Task: estimate the HSE06 on r²SCAN geometries result for an In atom (bonded to 6 O; 3.89 Å from the defect) at interstitial H (charge -1; as H on metal; nearest metals In at 1.7 Å, In at 1.9 Å, In at 2.7 Å, In at 2.8 Å and In at 3.4 Å) in amorphous In-Zn-O with In:Zn = 1:1 (remark: such values missed their lab check, which had only other elements; a learned potential made the glass; usually not the lowest form at this charge; the sign means little, as η is near 1).
Answer: ¹¹⁵In NMR quadrupolar coupling parameter C_Q 272 MHz

Q: What does PBEsol ΔSCF on HSE06 geometries give for a Si atom (bonded to 1 O at 1.70 Å and 1 N at 1.71 Å with an angle of 104°; 0.0 Å from the defect's centre; 0.2 Å into the amorphous Si3N4 from the interface) at a Si dangling bond (backed by two N and one O) (charge -1; 0.2 Å into the amorphous Si3N4 from the interface) in a stack of SiO2 with an underlying Si3N4 layer (remark: atoms' shifts narrowly missed their lab check; one small model of the interface; the frozen core made Si's shifts 12% too large in test molecules)?
A: The Si 2p CLS vs. mean BE inside defect-free a-Si3N4 is -1.34 eV, the initial-state term of the Si 2p XPS chemical shift, measured from the mean peak position within the amorphous Si3N4 layer of the model without the defect is -1.60 eV and the Si 2p binding energy shift arising from final-state effects, relative to the average line inside the amorphous Si3N4 in the absence of the defect is 0.26 eV.

Task: estimate the GGA-PBEsol result for W (Im-3m, No. 229) ([111] tensile deformation with full transverse and shear relaxation).
Answer: true tensile stress σ at ε = 1% 3.67 GPa, true tensile stress σ at ε = 2.5% 8.57 GPa, true tensile stress σ at ε = 5% 15.8 GPa, true tensile stress σ at ε = 7.5% 21.6 GPa, true tensile stress σ at ε = 10% 25.8 GPa and true tensile stress σ at ε = 12.5% 29.7 GPa

Q: What does RPBE on rescaled rev-vdW-DF2 geometries give for Ge in place of one Mo atom 5.2 Å below the Mo(111) surface (remark: the same calculation in rev-vdW-DF2 missed its lab check on pure metals)?
A: The ΔE_sub (Ge from Ge(s), Mo to Mo(s)) is 0.47 eV.

Task: estimate the ωB97M-V//ωB97X-D3(BJ) result for the gas-phase dissociation SiMe2(NHMe)⁻ → SiMe2⁻ + NHMe (remark: not checked against measurements).
Answer: ΔE of dissociation at 0 K 3.54 eV

Task: estimate the r²SCAN+rVV10 result for a single Mo adatom on monolayer WSe2 (remark: this method missed its lab check on metal adatoms).
Answer: adatom binding energy relative to the free atom (negative = bound) -0.725 eV

Task: estimate the scalar-relativistic MP2 result for a neutral H atom interacting with a neutral Pt atom in vacuum (head-on impact, CM-frame energies, lowest electronic state obtained) (remark: not checked against measurements).
Answer: distance of closest approach r0 at E = 300 eV 0.3739 Å, distance of closest approach r0 at E = 1000 eV 0.225 Å and distance of closest approach r0 at E = 3000 eV 0.1313 Å

Task: estimate the r²SCAN+rVV10 result for one W atom on free-standing graphene with a single C vacancy under 4% biaxial tensile strain (remark: this method missed its lab check).
Answer: −ΔE_ads at the most stable site, relative to the free atom 9.34 eV, ΔETS for atom permeation, referenced to the gas-phase atom -6.82 eV, ΔE at the most stable site vs. bulk W -0.98 eV, energy change on moving one W atom from the bulk to the transition state for crossing the sheet 1.54 eV, most favourable site energy, adatom on the perfect sheet taken as zero -8.49 eV and energy relative to an adatom on the pristine sheet at the transition state for passing through -5.97 eV

Q: What does r²SCAN ΔSCF give for an O atom (neighbours Ga at 1.85 Å (which has 4 O), Zn at 1.91 Å (4 O), Zn at 2.05 Å (5 O), Zn at 2.08 Å (5 O)) in amorphous InGaZnO_x (In/Ga/Zn molar ratio 2/1/2) (pristine, quenched model 3) (remark: not checked against measurements; a learned potential made the glass)?
A: The O 1s binding energy relative to the average for oxygen in the defect-free film is 0.26 eV.

Task: estimate the r²SCAN+rVV10 result for Bi adatom on a free-standing InSe monolayer containing a single top-layer Se vacancy (adsorbed state reached from the upper face, periodic substrate layer of 63 atoms).
Answer: absolute HOMO level on the vacuum scale, atom side -5.90 eV and E_LUMO vs. vacuum level on the side with the atom -5.38 eV

Task: estimate the r²SCAN on r²SCAN+rVV10 geometries result for a free-standing (101) film of 6 cation layers cut from tetragonal (P42/nmc) HfO2 (indexed on a 3.6 × 3.6 × 5.2 Å cell, bare, doped with 1 La for Hf and 1 interstitial H per 45 Å² cell, dopants in the outermost cation layer) (remark: not checked against measurements; the doped film is only metastable).
Answer: ΔE_sol (host + hexagonal La2O3 + H2O → doped host + monoclinic HfO2) -2.415 eV per La and doping-induced shift of the dopant-side vacuum level relative to the far-side vacuum level -1.29 eV

Q: What does a collision-limit estimate on r²SCAN-D4//PBE0-D3(BJ) give for the gas-phase reaction ReO3(OtBu) → ReO3 + OtBu (remark: not checked against measurements)?
A: The upper-bound log10 k(p→∞) at 200 °C, with k in s⁻¹ is -27.1, the upper-bound log10 k(p→∞) at 300 °C, with k in s⁻¹ is -18.9 and the upper-bound log10 k(p→∞) at 400 °C, with k in s⁻¹ is -13.2.

Task: estimate the harmonic transition-state theory on rev-vdW-DF2 result for the elementary step AlH(CH3)2Br* → AlH(CH3)Br* + CH3* on Al-terminated γ-phase TiAl(110) (remark: this method missed its lab check on barriers; a bond is so stretched that an adsorbate may be little more than its pieces; further bonds break past the saddle).
Answer: log10 of the forward rate constant in s⁻¹ at 200 °C 9.3, log10 of the forward rate constant in s⁻¹ at 300 °C 10.0 and log10 of the forward rate constant in s⁻¹ at 400 °C 10.4

Task: estimate the ωB97M(2) with measured sublimation enthalpies and rev-vdW-DF2's formation energy of the solid result for the reaction 3 Ir(EtCp)(cod)(g) + 5 SiH4(g) → Ir3Si5(s) + 3 cyclo[C(CHCH3)CHCHCHCH](g) + 3 CHCCCH(g) + 6 C2H2(g) + 41/2 H2(g) (cod: 1,5-cyclooctadiene) (remark: the same calculation in ωB97M-V missed its lab check).
Answer: reaction enthalpy ΔH at T = 298 K 27.23 eV

Task: estimate the r²SCAN result for an O atom (bonded to 1 In, 2 Ga and 1 Zn; 3.76 Å from the defect) at an O vacancy (charge 0; the missing O was bonded to 3 Ga; nearest metals Ga at 1.7 Å, Ga at 1.9 Å, Ga at 2.4 Å, Ga at 2.8 Å and Zn at 3.3 Å) in a-InGaZnO4 (cooling rate 3 K/ps) (remark: not checked against measurements; a learned potential made the glass; with the core hole its sign may differ).
Answer: initial-state O 1s core-level binding energy shift relative to the O average in the defect-free film 0.47 eV and initial-state O 1s core-level binding energy shift relative to the same atom in the defect-free structure 0.07 eV

Task: estimate the DD-PBE0 on HSE06 geometries result for the complex formed by O at the C position and the C vacancy (O_C–V_C) in β-SiC (3C polytype, charge +1, spin 1/2, about Cs symmetry, nucleus: Si with 4 C at 1.88 to 1.91 Å, 3.06 Å from the atom with the most spin, mean of 2 alike).
Answer: Voronoi spin population of the atom 0.008 electrons

Task: estimate the RPBE//r²SCAN+rVV10 result for an inhibitor layer of aniline (bound by aniline + OH* → C6H6N* + H2O) on disordered RuO2/Ru(0001) with 3.8 OH nm⁻², a stand-in for ruthenium's native oxide (1.57 nm² periodic slab model) (remark: r2SCAN+rVV10 missed its lab check on layers' densities and losses; its electronic state is in doubt; one patch of a glass that a learned potential made; sensitive to the site).
Answer: reaction energy per molecule for raising the grafting density from 0 to 0.6 nm⁻² -0.23 eV, reaction energy per molecule for raising the grafting density from 0.6 to 1.3 nm⁻² 0.30 eV, reaction energy per molecule for raising the grafting density from 1.3 to 1.9 nm⁻² 0.11 eV, reaction energy per molecule for raising the grafting density from 1.9 to 2.5 nm⁻² 0.09 eV, reaction energy per molecule for raising the grafting density from 2.5 to 3.2 nm⁻² 0.50 eV and reaction energy per molecule for raising the grafting density from 3.2 to 3.8 nm⁻² 0.88 eV

Task: estimate the rev-vdW-DF2 result for atomic O overlayer on the Al-Ir co-terminated (110) face of IrAl (periodic surface cell of 1.02 square nanometres) (remark: the surface itself rearranges).
Answer: work function for an areal density of 8.8 adsorbates per nm² 5.79 eV, adsorbate Bader charge, averaged over the adlayer, at 8.8 adsorbates/nm² -1.43 e, work function for an areal density of 9.8 adsorbates per nm² 5.82 eV, adsorbate Bader charge, averaged over the adlayer, at 9.8 adsorbates/nm² -1.38 e, work function for an areal density of 11.7 adsorbates per nm² 5.65 eV and adsorbate Bader charge, averaged over the adlayer, at 11.7 adsorbates/nm² -1.37 e

Task: estimate the r²SCAN-D4//ωB97X-D3(BJ) result for dissociative electron attachment to gas-phase Cu(PF3) giving Cu⁻ + PF3 (remark: not checked against measurements).
Answer: reaction threshold energy from thermochemistry at 0 K -0.56 eV

Task: estimate the r²SCAN+rVV10 result for a (001) superlattice of perovskite SrTiO3 and CaHfO3 (1 and 1 cation planes in turn, stress-free, space group Pc) (remark: not checked against measurements).
Answer: calculated electronic band gap 3.17 eV

Q: What does PBE0-D3(BJ)//ωB97X-D3(BJ) give for the gas-phase dissociative ionization e⁻ + SiMe(OMe)2 → Si(OMe)2 + CH3⁺ + 2 e⁻ (remark: not checked against measurements)?
A: The reaction threshold energy from thermochemistry at 0 K is 11.81 eV.

Task: estimate the r²SCAN+rVV10 result for a free-standing (111) film of 8 cation layers cut from monoclinic (P21/c) ZrO2 (bare) (remark: not checked against measurements).
Answer: surface energy γ (mean of both faces) 1.56 J/m², energy measured from that of the bulk P21/c monoclinic structure 301.8 meV per cation and abs. face-to-face vacuum-level offset 0.00 eV

Task: estimate the a collision-limit estimate on CCSD(T)//PBE0-D3(BJ) result for the gas-phase reaction MgCp(SiH3) → MgCp + SiH3 (remark: not checked against measurements).
Answer: upper-bound log10 k(p→∞) at 200 °C, with k in s⁻¹ -10.3, upper-bound log10 k(p→∞) at 300 °C, with k in s⁻¹ -5.3 and upper-bound log10 k(p→∞) at 400 °C, with k in s⁻¹ -1.8

Task: estimate the transition-state theory on rev-vdW-DF2//r²SCAN+rVV10 result for the reaction O-H* + Si3H8 → O-SiH2(SiH3)* + SiH4 on methylated a-SiO2 slab modeling SiOCH, bearing 2.8 Si-CH3 groups and 1.4 OH groups per nm² (1.45 nm² supercell, gas pressure 10 Pa) (remark: this method missed its lab check on sticking probabilities; one patch of a glass that a learned potential made; the slab may have a lower form; with estimated vibrations).
Answer: lg(k/s⁻¹) for the reaction starting from the adsorbed state, 250 °C -3.8

Task: estimate the GGA-PBEsol result for the band of the Si-H stretch of SiH bonded to three Si (2 modes per cell) at the reacting site before the step AsH3(g) → AsH2* + H* (at two bonded surface atoms (bare Si and bare Si)) on otherwise H-covered Si(110) (1.3 nm² cell).
Answer: intensity-weighted band centre (harmonic) 2081 1/cm

Q: What does HSE06 + Boltzmann transport with a constant mean free path give for half-Heusler MgAuSn (r2SCAN-relaxed structure) (remark: not checked against measurements)?
A: The orbital contribution to the transverse MR ratio (3-axis avg., B·λ = 100 T·nm) is 0.76 %, the orbital contribution to the transverse MR ratio (3-axis avg., B·λ = 1000 T·nm) is 23 %, the orbital magnetoresistance with field parallel to current (average of three axes, B times mean free path = 100 T nm) is 0.92 % and the orbital magnetoresistance with field parallel to current (average of three axes, B times mean free path = 1000 T nm) is 20 %.

Task: estimate the r²SCAN+rVV10 result for a slab model of the orthorhombic Pca21 Hf0.5Zr0.5O2 (001) surface (free-standing, 8 cation layers) (polarization along the c axis, alternating Hf/Zr layers, per 26 Å² surface cell: 2 adsorbed H2O per side, 1 H⁺ moved from the positive to the negative side) (remark: not checked against measurements).
Answer: surface stress along the 5.04 Å cell edge (tensile positive) 0.24 N/m, surface stress ⊥ 5.04 Å cell edge (+ tensile, − compressive) -1.21 N/m and absolute value of the shear surface stress τxy with x parallel to the 5.04 Å lattice vector 0.99 N/m

Q: What does transition-state theory on optB88-vdW//r²SCAN+rVV10 give for bis(cyclopentadienyl)cobalt adsorbed on a full inhibitor layer of acetic acid (bound by AcOH → C2H3O2* + ½ H2; 6.7 per nm²) on clean (111) facet of Cu (1.48 nm² periodic slab model) (remark: not checked against measurements; with estimated vibrations)?
A: The log10 k_des (k_des in s⁻¹) for desorption of the intact molecule at 150 °C is 10.4, the log10 k_des (k_des in s⁻¹) for desorption of the intact molecule at 250 °C is 11.6 and the log10 k_des (k_des in s⁻¹) for desorption of the intact molecule at 350 °C is 12.3.

Q: What does optB88-vdW//r²SCAN+rVV10 give for the reaction MoCl5 → MoCl4* + Cl* at a full inhibitor layer of trimethoxy(propyl)silane (bound by Si(nPr)(OMe)3 → SiC6H15O3* + ½ H2; 1.8 per nm²) on clean (111) facet of Pt (1.67 nm² periodic slab model) (remark: not checked against measurements; its electronic state is in doubt; the inhibitors move aside, over an unknown barrier; the top may be a constrained point on the way into the layer)?
A: The ΔETS (vs. separated reactants) is -0.90 eV and the shift of the transition-state energy by the inhibitor, inhibited less uninhibited surface, each at its best site is 1.44 eV.

Q: What does a collision-limit estimate on r²SCAN-D4//PBE0-D3(BJ) give for the gas-phase reaction SnH2(py) → SnH2 + pyridine (py: pyridine) (remark: not checked against measurements)?
A: The upper-bound log10 k(p→∞) at 200 °C, with k in s⁻¹ is 5.7, the upper-bound log10 k(p→∞) at 300 °C, with k in s⁻¹ is 7.6 and the upper-bound log10 k(p→∞) at 400 °C, with k in s⁻¹ is 9.0.

Q: What does ωB97X-D3(BJ) give for gaseous Co(CO)(NO)(N2)⁻ (doublet, anion of: carbonyl(dinitrogen)(nitrosyl)cobalt)?
A: The Hirshfeld spin population on the nitrosyl ligand is 1.35 and the Hirshfeld spin population on the dinitrogen ligand is 0.25.

Q: What does optB88-vdW//rev-vdW-DF2 give for Al(acac)(CH3)2* on Ru(10-11) (acac: acetylacetonate) (remark: the same calculation in rev-vdW-DF2 missed its lab check on binding energies)?
A: The G_ads (harmonic), 10 Pa, 200 °C is -1.29 eV, the G_ads (harmonic), 10 Pa, 300 °C is -0.95 eV and the G_ads (harmonic), 10 Pa, 400 °C is -0.60 eV.